Computed values

formula & space group & functional & net magnetization [μB/atom] \\
\hline
Zn5Be16Pd3 & P-43m & revTPSS & 0.0 \\